Calculated properties

1. bare Al(111), surface Al atom (bonded to 7 Al, and to C of the adsorbate; 0.3 Å above the adsorbate-free surface's top heavy atom) beside the adsorbed product of the step CoCp2 → Co(C5H5)* + C5H5*, coverage 0.91 per nm²: r2SCAN+rVV10 (remark: the product may have lower forms) shortest bond length Al-Al 2.76 Å, longest bond length Al-Al 2.99 Å, bond length Al-C (to the adsorbate) 2.31 Å